With r2SCAN, we obtain for Ba2PdGaO2 (P4/nmm) a formation energy of -2.00 eV per atom.